Computed values

| formula | space group | case | experimental value | method | remark | surface energy σ [J/m2] |
|---|---|---|---|---|---|---|
| titanium diantimonide (101) surface | I4/mcm | slab thickness = 8.7 Å | - | LDA | doubtful: it includes the strain energy of another functional's geometry | 1.2 |
| titanium dioxide (010) surface | Pnma | slab thickness = 3.8 Å | TiO2 (rutile, P42/mnm): mean surface energy = 2.2 J/m² (anhydrous surface) | PBE | - | 0.3 |